First-principles data

DFT-PBE predicts that Mn substituting for Nb in D022 NbAl3 (I4/mmm) (20% Mn) has a density of states within about 0.4 eV of the Fermi level of 0.186 states/eV per atom, a spin polarisation near the Fermi level of 7.64 %, a net spin moment of the cell of 1.938 μB and a largest spin moment on one atom of 2.072 μB.

DFT (LDA) predicts that La5Sb3 (P63/mcm, #193) has a density of states within about 0.4 eV of the Fermi level of 1.044 states/eV per atom.

revPBE+D3(BJ) gives LiLaIn3Ga3 (P-4m2, #115) a density of states within about 0.4 eV of the Fermi level of 0.439 states/eV per atom.

DFT-r2SCAN gives shandite-type Co3Pb2S2 a density of states within about 0.4 eV of the Fermi level of 0.392 states/eV per atom, a spin polarisation near the Fermi level of -50.19 % and a largest spin moment on one atom of 1.369 μB.